DFT results

- BaZnC₂N₄ in Pbca, #61: r2SCAN r2SCAN band gap without spin-orbit coupling 4.04 eV